According to MACE-MPA-0 (machine-learned potential), monoclinic AlB2GaN4 (Cm, monoclinic) (ε_[001] = -3%, uniaxial) has an average volume per atom of 8.3 Å³ per atom.
According to RPBE+U, a sheet of CrOCl (+0.8% biaxial strain in its plane) has an ionisation energy of 7.19 eV.